{"compound": "surface-hydroxylated α-Al₂O₃(0001) with bridge-bonded OH at an areal density of 15.3 nm⁻²", "system": "band of the O-H stretch of hydrogen-bonded OH bonded to two Al (the highest in wavenumber of 4 such; one mode per cell) at the reacting site before the step O-H* + O-MoF5* → (O)2MoF4* + HF (earlier: MoF6 binds at O-H and loses F as HF), 1.4 nm² cell", "method": "rev-vdW-DF2", "remark": "not checked against measurements", "per-cell infrared absorption intensity for light polarized normal to the surface [km/mol]": 71}
{"compound": "a 5-layer stack of InSe in AbbA BccB CaaC AbbA BccB stacking", "system": "sites lettered from the bottom, anions in capitals", "method": "r2SCAN+rVV10", "remark": "not checked against measurements", "valence band edge vs. the vacuum level above the top surface (at 0.07 of the way along Γ→K) [eV]": -5.672, "fraction of the VBM probability density in layer 1 from the bottom [%]": 10, "fraction of the VBM probability density in layer 2 from the bottom [%]": 25, "fraction of the VBM probability density in layer 3 from the bottom [%]": 31, "fraction of the VBM probability density in layer 4 from the bottom [%]": 24, "fraction of the VBM probability density in layer 5 from the bottom [%]": 10}
{"compound": "H atom loss from gaseous C₂HF₃ to form C₂F₃", "system": "parent molecule: trifluoroethylene", "method": "ωB97M-V//ωB97X-D3(BJ)", "remark": "not checked against measurements", "0 K bond dissociation energy [eV]": 5.04}
{"compound": "SiH₃SiH₂(ads) on F-precovered Mo(110) with an F areal density of 7.1 × 10^14 cm⁻²", "system": "1.12 nm² cell", "method": "RPBE//rev-vdW-DF2", "remark": "the same calculation in rev-vdW-DF2 missed its lab check on clean surfaces; the layer rearranges into a higher form than its reference, and a lower one may exist; an adsorbate has partly split", "formation energy with SiH₄(g) and H₂(g) as reference states [eV]": -1.79, "adsorption energy relative to that on the clean surface (positive = destabilized) [eV]": -0.20}
{"compound": "3C-SiC", "system": "B substitutional on Si, 3C polytype, charge 0, spin 1/2, about C3v symmetry, nucleus: Si with 4 C at 1.88 to 1.91 Å, 4.9 Å from the atom with the most spin, mean of 3 alike", "method": "HSE06", "∫(ρ↑ − ρ↓) dV over the atom's Voronoi cell [electrons]": 0.009, "PAW-sphere s spin population of the atom [electrons]": 0.001, "spin-up minus spin-down p occupation in the atom's PAW sphere [electrons]": 0.006, "d-orbital spin population in the atom's PAW sphere [electrons]": 0.002}
{"compound": "amorphous Ta₂O₅ film surface with an areal OH density of 4.7/nm²", "system": "reaction O-H* + HfCl4 → O-HfCl3* + HCl at a full inhibitor layer of acetylacetone (enol) (bound by Hacac + OH* → C5H7O2* + H2O; 3.1 per nm²), 1.27 nm² cell, gas at 10 Pa", "method": "transition-state theory on rev-vdW-DF2//r2SCAN+rVV10", "remark": "not checked against measurements; one patch of a glass that a learned potential made; the slab has a lower form; with estimated vibrations", "log₁₀ of the net reaction rate per surface site (s⁻¹) at 150 °C, side reactions ignored": 4.1, "log₁₀ of the net reaction rate per surface site (s⁻¹) at 250 °C, side reactions ignored": 4.1, "log₁₀ of the net reaction rate per surface site (s⁻¹) at 350 °C, side reactions ignored": 4.1}
{"compound": "Σ77 (8-23)[11-2] symmetric tilt grain boundary in bcc W", "method": "PBEsol + Landauer transport", "remark": "the same calculation in r2SCAN missed its lab check", "areal resistance [fΩ m²]": 1.41, "average reflection probability R [%]": 57.0, "Landauer conductance per unit area [×10¹⁵ S/m²]": 0.4052}
{"compound": "a bilayer of WSSe (S-W-Se from the bottom) on WSe2 in AbA BcB stacking", "system": "sites lettered from the bottom, anions in capitals, strained to a common lattice", "method": "HSE06 on r2SCAN+rVV10 geometries", "remark": "not checked against measurements", "theoretical band gap [eV]": 1.4}
{"compound": "the gas-phase dissociative electron attachment e⁻ + ReO3(OMe) → ReO3⁻ + OCH3", "method": "ωB97M-V//ωB97X-D3(BJ)", "remark": "not checked against measurements", "thermochemical reaction threshold ΔE(0 K) [eV]": 0.45}
{"compound": "oxygen-deficient wurtzite Zn₀.₆₇Mg₀.₃₃O (6.25% of O sites vacant, no charge compensation)", "system": "stress-free, one quasi-random Zn32Mg16O45 cell", "method": "HSE06", "remark": "not checked against measurements", "electromechanical coupling coefficient k_t² [%]": 8.7}
{"compound": "orthorhombic RhSi", "space_group": "Pnma", "system": "exchange of a host Si atom with a neighboring Si vacancy, 2.66 Å jump with fractional vector -0.37, -0.5, 0.11", "method": "PBEsol + a wind-force scattering model", "remark": "the same calculation in r2SCAN missed its lab check; may be far off, as the crystal has few carriers; its sign is often wrong in transition metals", "electron-wind parameter K = ρZ_wind for I ∥ jump vector, counted negative when the wind drives the atom along the electron flow [uOhm cm]": -172}
{"compound": "gaseous BH3(OH2)⁺", "system": "doublet, cation of: aquatrihydridoboron", "method": "ωB97X-D3(BJ)", "Hirshfeld charge on B [e]": 0.23, "lowest partial atomic charge (Hirshfeld) on a lone hydrogen attached to the central boron [e]": -0.01, "maximum Hirshfeld charge q of an individual terminal H on the central B atom [e]": 0.11, "Hirshfeld charge on the aqua ligand [e]": 0.56, "Hirshfeld Nα − Nβ for the B atom": 0.41, "lowest Hirshfeld spin on a single terminal H at the B centre": 0.02}
{"compound": "indium gallium oxide (amorphous, 1 In per 2 Ga)", "system": "In atom (bonded to 6 O at 2.07 to 2.23 Å), defect-free, quenched sample 2", "method": "r2SCAN with semicore states", "remark": "such values missed their lab check, which had only other elements; a learned potential made the glass", "C_Q (e²qQ/h) of ¹¹⁵In [MHz]": 154}
{"compound": "Ge(100)-(2×1), with one OH and one H on each dimer, and every OH on the same side of the row", "system": "C atom (in C9H24HfN3; bonded to 3 H and N; one of 3 alike) of the adsorbed product of the step O-H* + Hf(NEtMe)4 → O-Hf(NEtMe)3* + HNEtMe, coverage 0.78 per nm²", "method": "r2SCAN on r2SCAN+rVV10 geometries", "remark": "the product may have lower forms", "C Bader charge (ground state) [e]": 0.40, "C Bader charge (core-hole state, incl. hole charge) [e]": -0.73, "increase in the adsorbate's Bader electron population with the core hole (an overestimate of the charge transfer)": 0.12, "spread of initial-state C 1s binding-energy shifts over like sites (maximum minus minimum) [eV]": 0.08}
{"compound": "RhCl(PF₃)···N₂H₄ precursor complex on the gas-phase oxidative-addition pathway to Rh(NH₂)₂Cl(PF₃)", "system": "triplet", "method": "ωB97X-D3(BJ)", "S_rel (298 K, 1 bar, separated reactants as zero) [J/(mol K)]": -146.9, "sum of Hirshfeld charges on the atoms of the first reactant [e]": -0.17, "integrated spin density on the atoms of reactant 1": 1.89}
{"compound": "substitutional Zn at a top-layer Si site of the Si-terminated PtSi(011) surface", "system": "axes b < a < c", "method": "r2SCAN+rVV10 on rescaled rev-vdW-DF2 geometries", "remark": "the same calculation in rev-vdW-DF2 missed its lab check on pure metals", "E_sub (Zn replacing Si, solid Zn and Si as references) [eV]": -0.19, "energy of segregation from the corresponding site 5.1 Å deep to this site (negative if favorable) [eV]": 0.02}
{"compound": "CHCC adsorbed on Si-terminated CoSi2(111) precovered with 16.1 Si per nm²", "system": "1.12 nm² cell", "method": "rev-vdW-DF2", "q_Bader(ads) [e]": -1.78, "adsorbate-induced work function change [eV]": -0.37, "highest-frequency harmonic mode of the adsorbate [cm⁻¹]": 3105}
{"compound": "the transition state of the gas-phase reaction CH3CH2OH + cyclo[NHSiH2NHSiH2] → CH3CH2OSiH2NHSiH2NH2", "system": "singlet path; second reactant: a molecular model of a silazane ring of two Si; surface modeled: silicon nitride", "method": "ωB97X-D3(BJ)", "r(H–O) for the bond being broken [Å]": 1.07, "Mayer bond order of the scissile hydrogen–oxygen bond": 0.69, "r(Si–N) for the bond being broken [Å]": 1.97, "Mayer bond order of the scissile silicon–nitrogen bond": 0.71, "length of the forming H–N bond [Å]": 1.53, "MBO of the forming H–N bond": 0.25}
{"compound": "T-phase (P42/nmc) ZrO₂ (110) film with 2 layers of metal ions and vacuum on both sides", "system": "indexed on a 3.6 × 3.6 × 5.2 Å cell, with 2 × (O replaced by 2 F) on each face per 26 Å² cell", "method": "one-shot HSE06 on r2SCAN+rVV10 orbitals and geometries", "remark": "not checked against measurements; the film left that phase as it relaxed, and what it became depends on the search", "surface excess energy per unit area, averaged over the top and bottom surfaces and referenced to the crystal and free HF and H₂O at 0 K [J m-2]": -1.482, "energy with respect to the bulk monoclinic (P21/c) phase and isolated HF and H₂O molecules at 0 K [meV per cation]": -1126.7}
{"compound": "HfO₂:Gd,Ti (P21/c monoclinic), Gd on 12.5% and Ti on 6.25% of cation sites, compensating vacancies on 3.12% of O sites", "system": "stress-free, one quasi-random Hf26Gd4Ti2O62 cell", "method": "r2SCAN+rVV10", "remark": "not checked against measurements; the polar phase is strongly distorted", "energy referenced to the polar Pca21 structure [meV per formula unit]": -14.8}
{"compound": "rhombohedral ZnInGaO₄", "space_group": "R3m", "system": "O vacancy, ordered model, (1 Zn + 3 In)-coordinated O site, charge +2, no free-carrier scattering, 1e20 defects/cm³", "method": "r2SCAN + T-matrix and Boltzmann transport", "remark": "this method missed its lab check on dopants that give free carriers; the defect's scattering is probably a little low; the real, disordered material conducts heat much less well; a lower structure may have been missed; this charge state may not be the stable one", "lattice thermal conductivity perpendicular to the c axis at 300 K [W/mK]": 21.7, "c-axis lattice thermal conductivity κL at 300 K [W/mK]": 16.6}
{"compound": "amorphous oxide with a metal composition of In:Ga:Zn = 2:1:1", "system": "O atom (bonded to 2 In and 1 Ga at 1.82 to 2.17 Å) (the higher in coupling of 2 such), defect-free, quenched sample 5", "method": "r²SCAN", "remark": "such values missed their lab check; a learned potential made the glass", "electric quadrupole coupling constant C_Q of the O-17 nucleus [MHz]": 4.93, "EFG asymmetry parameter η": 0.48}
{"compound": "TiN(100) (clean surface)", "system": "reaction [C5H7O2]* + Ru(EtCp)(dmpd) → dmpd* + [C5H7O2]Ru(EtCp)* (Ru(EtCp)(dmpd) = (2,4-dimethylpentadienyl)(ethylcyclopentadienyl)ruthenium) at a full inhibitor layer of acetylacetone (enol) (bound by Hacac → C5H7O2* + ½ H2; 3.4 per nm²), less one molecule per cell,, 1.78 nm² cell, gas at 10 Pa", "method": "transition-state theory on rev-vdW-DF2//r2SCAN+rVV10", "remark": "not checked against measurements; a structure isn't fully relaxed; from a constrained structure, not a true saddle; its electronic state is in doubt; with estimated vibrations", "log10(k/s⁻¹) from the adsorbed state at 250 °C": -38.8}
{"compound": "the gas-phase dissociative electron attachment e⁻ + triaz → (CH3)2CHNNNC(CH3)2 + H⁻", "system": "parent molecule: the neutral radical of the 1,3-diisopropyltriazenido ligand", "method": "B2GP-PLYP-D3(BJ)//ωB97X-D3(BJ)", "remark": "not checked against measurements", "thermochemical reaction threshold ΔE(0 K) [eV]": 0.82}
{"compound": "Ni4B3", "space_group": "C2/c", "system": "r2SCAN structure, axes b < a < c", "method": "LAK", "average Fermi velocity [×10⁵ m/s]": 2.98}
{"compound": "gas-phase dissociative ionization e⁻ + AlBr3(NHMe2) → AlBr3⁺ + HNMe2 + 2 e⁻", "method": "r2SCAN-D4//ωB97X-D3(BJ)", "remark": "not checked against measurements", "thermochemical reaction threshold ΔE(0 K) [eV]": 12.03}
{"compound": "Ir2 adsorbed on single-layer 1T-SnS₂", "system": "lowest form found, including any reaction with the surface", "method": "GGA-PBEsol", "remark": "the same calculation in r2SCAN+rVV10 missed its lab check; it reacts with the surface, and a lower structure may well be missing", "average adatom–adatom binding energy per atom of the cluster, isolated-adatom reference (positive = attractive) [eV]": 0.80, "ΔE per atom relative to bulk metal [eV]": 0.81, "cohesive energy per atom of the adsorbed cluster, including its bonding to the surface, vs. free atoms (positive = bound) [eV]": 7.57}
{"compound": "amorphous oxide with a metal composition of In:Ga:Zn = 2:2:1", "system": "Ga atom (bonded to 4 O; 3.73 Å from the defect) at interstitial H (charge +1; as a hydroxyl; nearest metals Ga at 2.4 Å, In at 2.5 Å, Ga at 2.5 Å, Zn at 2.6 Å and Ga at 2.9 Å)", "method": "r²SCAN", "remark": "not checked against measurements; a learned potential made the glass; without the cell's charged background, about 0.2 eV higher per unit of positive charge; with the core hole its sign may differ", "initial-state gallium 1s core-electron binding energy minus its mean value in the film without defects [eV]": 0.86, "initial-state chemical shift of the Ga 1s XPS binding energy from the same atom's defect-free value [eV]": 0.49}
{"compound": "C-on-Se substitutional defect in suspended monolayer 2H-WSe₂ subjected to 4% equibiaxial tension", "method": "dielectric-dependent range-separated hybrid r2SCAN", "stable charge state at midgap Fermi level [e]": 0.00, "maximum stable charge state [e]": 0.00, "q_min (stable charge states) [e]": -1}
{"compound": "P substituting for one Al atom in the top layer of Al/Ru-terminated RuAl(110)", "method": "BEEF-vdW on rescaled rev-vdW-DF2 geometries", "remark": "the same calculation in rev-vdW-DF2 missed its lab check on pure metals", "substitutional impurity formation energy (μ_P set by gaseous PH₃ minus 3/2 H₂, μ_Al by bulk solid Al) [eV]": -0.83, "energy of segregation from the corresponding site 4.2 Å deep to this site (negative if favorable) [eV]": -0.62}
{"compound": "Cl on S's site in free-standing monolayer PdS2 (pentagonal)", "method": "r2SCAN+rVV10 + SOC", "remark": "such values missed their lab check", "E(+1/0) - E_VBM [eV]": -0.61, "E_CBM - E(+1/0) [eV]": 2.02, "Fermi-level position of the +1/0 charge-state transition, with the vacuum level as zero [eV]": -6.36, "E(0/-1) - E_VBM [eV]": 1.28, "E_CBM - E(0/-1) [eV]": 0.13, "Fermi-level position of the 0/-1 charge-state transition, with the vacuum level as zero [eV]": -4.46}
{"compound": "interstitial Ga in PSG, P/Si = 0.125", "system": "charge +1, mean over cells", "method": "HSE06 on r2SCAN geometries", "remark": "not checked against measurements; the glass is a bond-switching model", "energy barrier to migrate 10 Å from the most stable site [eV]": 1.04}